DFT results

At the r²SCAN level, Ca2Al3GaTe8 [C2] shows an average Ca-site bond length (4 nearest neighbors) of 3.166 angstrom.